According to HSE, Li2BeS2 in P-4m2 has a theoretical band gap E_g of 3.67 eV.
According to r2SCAN+rVV10, tetragonal LiBiOCl2 in No. 129 has a magnetization M of 0.00 μB/atom.
At the r²SCAN level, ThZrN2 in R-3m shows a calculated density of 10.17 g/cm^3, an E_compound − E_competing phases of 41 meV atom⁻¹, a cohesive energy E_c of 7.08 eV per atom and a Fermi-level density of states of 0.31 per eV per atom.
According to r2SCAN+rVV10, CsK2BN2 in I4/mmm has a magnetization M of 0.00 μB/atom.
At the r²SCAN level, monoclinic ZnSc2Al2O7 in No. 6 shows a magnetization M of 0.00 μB/atom.
At the r2SCAN+D4 level, BiZnO2Cl in P4mm shows a magnetization M of 0.00 μB/atom.
At the r²SCAN level, a (210) slab of cubic RaCuSi in No. 198 shows a work function of 2.80 eV.
At the r2SCAN+U level, trigonal Sr2NiMnO6 in No. 164 shows a formation energy from the elements of -2.18 eV per atom.
According to GGA-PBE, the (112) surface of BaPtCd2 in Cmcm has a surface energy of 0.54 J m-2.
According to r²SCAN, tetragonal Ta2S in No. 129 has a calculated density of 12.55 g/cm^3, an E_compound − E_competing phases of 60 meV atom⁻¹, a cohesive energy E_c of 6.96 eV per atom and a Fermi-level density of states of 0.65 per eV per atom.
According to r²SCAN, BaPd3 in R-3m has an atomic volume of 20.4 Å³ per atom.
According to r2SCAN, GeO2 containing 10^18 Al atoms/cm³, grown at 1100 °C and anion richness 1 (0 = anion-poor, 1 = anion-rich) has a 300 K Fermi level of 0.118 eV, a log10 of the solid solubility limit in atoms/cm³ of 20.61 and a chemical-potential supersaturation of -1.46 eV.